DFT results

According to B2GP-PLYP-D3(BJ)//ωB97X-D3(BJ), the gas-phase dissociative ionization e⁻ + Zr(MeCp)2 → Zr(MeCp)⁺ + MeCp + 2 e⁻ (remark: not checked against measurements) has a reaction threshold energy from thermochemistry at 0 K of 10.28 eV.
At the PBE0-D3(BJ)//ωB97X-D3(BJ) level, the dissociative attachment process e + InCl2I → Cl⁻ + InClI in the gas phase (remark: not checked against measurements) shows a reaction threshold energy from thermochemistry at 0 K of 0.04 eV.
According to PBE0-D3(BJ)//ωB97X-D3(BJ), the gas-phase ion-pair formation e⁻ + Sn(tBu)(NMe2)2 → Sn(NMe2)2⁻ + tBu⁺ + e⁻ (remark: not checked against measurements) has a reaction threshold energy from thermochemistry at 0 K of 6.78 eV.
According to B2GP-PLYP-D3(BJ)//ωB97X-D3(BJ), the gas-phase dissociative ionization e⁻ + WOCl4(PMe3) → WOCl3(PMe3)⁺ + Cl + 2 e⁻ (remark: not checked against measurements) has a reaction threshold energy from thermochemistry at 0 K of 9.59 eV.
At the ωB97M-V//ωB97X-D3(BJ) level, the gas-phase dissociative electron attachment e⁻ + AlH(nPr) → AlH⁻ + nPr (remark: not checked against measurements) shows a reaction threshold energy from thermochemistry at 0 K of 1.57 eV.
According to B2GP-PLYP-D3(BJ)//ωB97X-D3(BJ), the gas-phase ion-pair process e⁻ + PH2(NCO) → PH2⁺ + NCO⁻ + e⁻ (remark: not checked against measurements) has a reaction threshold energy from thermochemistry at 0 K of 9.82 eV.
According to r2SCAN-D4//ωB97X-D3(BJ), the gas-phase dissociative electron attachment e⁻ + Si(CH2SiMe3)Cl3 → SiCl3 + CH2SiMe3⁻ (remark: not checked against measurements) has a reaction threshold energy from thermochemistry at 0 K of 3.03 eV.
According to ωB97M-V//ωB97X-D3(BJ), the gas-phase dissociative electron attachment e⁻ + Se(iPr) → Se⁻ + iPr (remark: not checked against measurements) has a reaction threshold energy from thermochemistry at 0 K of 0.55 eV.
According to PBE0-D3(BJ)//ωB97X-D3(BJ), the gas-phase ion-pair process e⁻ + SnF(OH) → SnF⁺ + OH⁻ + e⁻ (remark: not checked against measurements) has a reaction threshold energy from thermochemistry at 0 K of 9.71 eV.
At the r2SCAN-D4//ωB97X-D3(BJ) level, the gas-phase dissociative ionization e⁻ + HCOOMe → CH3OCO⁺ + H + 2 e⁻ (parent molecule: methyl formate) shows a reaction threshold energy from thermochemistry at 0 K of 11.52 eV.
At the ωB97M-V//ωB97X-D3(BJ) level, the gas-phase dissociative ionization e⁻ + SiMe2Ph → SiMe2⁺ + Ph + 2 e⁻ (remark: not checked against measurements) shows a reaction threshold energy from thermochemistry at 0 K of 10.82 eV.
At the ωB97M-V//ωB97X-D3(BJ) level, the gas-phase dissociative ionization e⁻ + V(NEtMe)2 → V(NEtMe)⁺ (rearranged) + NEtMe + 2 e⁻ (remark: not checked against measurements) shows a reaction threshold energy from thermochemistry at 0 K of 9.05 eV.
At the PBE0-D3(BJ)//ωB97X-D3(BJ) level, the gas-phase dissociative ionization e⁻ + Hf(OEt) → Hf + OEt⁺ (rearranged) + 2 e⁻ (remark: not checked against measurements; an atom's spin-orbit lowering may be too small) shows a reaction threshold energy from thermochemistry at 0 K of 11.47 eV.
According to B2GP-PLYP-D3(BJ)//ωB97X-D3(BJ), the gas-phase dissociative electron attachment e⁻ + WF2 → WF + F⁻ (remark: not checked against measurements; a ground state's spin is unsure) has a reaction threshold energy from thermochemistry at 0 K of 3.19 eV.
According to B2GP-PLYP-D3(BJ)//ωB97X-D3(BJ), the reaction InFI2(g) + e⁻ → InFI⁻(g) + I(g) (remark: not checked against measurements) has a reaction threshold energy from thermochemistry at 0 K of -0.67 eV.
According to ωB97M-V//ωB97X-D3(BJ), the gas-phase ion-pair formation e⁻ + AlHPh → AlPh⁺ + H⁻ + e⁻ (remark: not checked against measurements) has a reaction threshold energy from thermochemistry at 0 K of 8.64 eV.